Computed values

compound & space group & system & functional & remark & E_surf with the bulk solid and H₂ molecules as reference states [J/m2] \\
\hline
(010)-oriented orthorhombic ordered Si₀.₅Ge₀.₅ surface & Ama2 & H-terminated 11.1 Å slab & SCAN & doubtful: it includes the strain energy of another functional's geometry & 0.550 \\
(101̄0)-oriented 4H-Ge surface & P6₃/mmc & H-terminated 6.9 Å slab & PET-MAD-S 1.6+D3(BJ) (machine-learned potential) & - & 0.482 \\
(001)-oriented diamond cubic Si surface & - & H-terminated 21.7 Å slab & GGA-PBE & doubtful: it includes the strain energy of another functional's geometry & 0.419 \\
diamond (C) & - & (110) surface, H-terminated 6.3 Å slab & GGA-PBEsol & doubtful: it includes the strain energy of another functional's geometry & -0.835 \\
(010)-oriented monoclinic Sn₂SiGe₃ surface & Cm & H-terminated 8.4 Å slab & PET-OMat-S (machine-learned potential) & - & 0.260 \\
(101̄0)-oriented 2H-SiC surface & - & H-terminated 13.3 Å slab & GGA-PBE & doubtful: it includes the strain energy of another functional's geometry & -0.068 \\
(112̄0)-oriented trigonal ordered Ge₀.₇₅Si₀.₂₅ surface & P3m1 & H-terminated 9.9 Å slab & DFT-LDA & doubtful: it includes the strain energy of another functional's geometry & 0.139 \\
(0001)-oriented hexagonal diamond Sn surface & - & H-terminated 15.1 Å slab & PET-OMAD-S (machine-learned potential) & - & 0.412 \\
SnSi5 & Imm2 & (010) surface, 5.9 Å film, hydrogen-capped & r2SCAN+rVV10 & doubtful: it includes the strain energy of another functional's geometry & 0.247 \\
(001)-oriented monoclinic ordered Sn₀.₂₅Ge₀.₇₅ surface & C2/m & H-terminated 21.5 Å slab & GGA-PBE & doubtful: it includes the strain energy of another functional's geometry & 0.654 \\
(112̄0)-oriented trigonal ordered Si₀.₅Ge₀.₂₅Sn₀.₂₅ surface & P3m1 & H-terminated 4.1 Å slab & MACE-MPA-0 (machine-learned potential) & - & 0.117 \\
(110)-oriented cubic ordered Sn₀.₅Ge₀.₅ surface & F4̄3m & H-terminated 6.5 Å slab & PET-OMat-S (machine-learned potential) & - & 0.333 \\
(100)-oriented orthorhombic SnSi₂Ge₃ surface & Pmn2₁ & H-terminated 8.1 Å slab & r²SCAN & - & 0.232 \\